Simulation summary

Calculations on a neutral Ti-on-Ru antisite defect (next to 2 Nb and 6 Ti) in Ru$_{6}$NbTi$_{5}$ in I4/mmm (24-site supercell) with DFT (r2SCAN) yield a mean radial shift ⟨Δr⟩ of the defect's first neighbours (negative if inward) of 0.012 Å and a maximum change in position of a host atom of 0.023 Å.
With DFT (PBEsol), we obtain for a neutral O vacancy (site 2 of 4) in SnSiO$_{4}$ in P2$_{1}$ (24-site supercell) a maximum change in position of a host atom of 0.581 Å.
With DFT (PBE), we obtain for a neutral B interstitial in HfTi2N3 in P-3m1 (24-atom cell, from the pure elements) a defect formation energy of 4.93 eV.
With DFT (PBEsol), we obtain for a neutral Al-on-Ni antisite defect in Al$_{2}$NiCo in Pmma (32-site supercell) a maximum change in position of a host atom of 0.145 Å.
Calculations on Hg$_{6}$Au$_{2}$S$_{3}$O in Pmm2 with PBE+D3(BJ) (remark: doubtful: the cell and its end members may not have kept one structure) yield an AuHg$_{3}$O$_{2}$–AuHg$_{3}$S$_{2}$ mixing energy (Pmma endmembers as reference) of 1.939 meV atom⁻¹.
With DFT (PBEsol), we obtain for a (100) film of NiPt$_{2}$Te$_{3}$ (~8 Å thick, indexed on the ordered crystal's axes, outermost Te replaced by S) (remark: doubtful) a mean density of states in a window of roughly ±0.2 eV centred on E$_{F}$ of 0.374 states/eV per atom.
Calculations on Ti$_{2}$WNbO$_{8}$ in Cm with PET-MAD-S 1.6 (machine-learned potential) yield an elastic Debye temperature θ$_{D}$ of 450.3 K.
Calculations on the (11-20) face of 1H-AlCaSi in P-6m2 (4.2 Å thick) with DFT (PBE) yield a mean NN distance of 2.655 Å, a film thickness (nucleus to nucleus) of 2.488 Å and a shortest interatomic distance d$_{min}$ of 2.417 Å.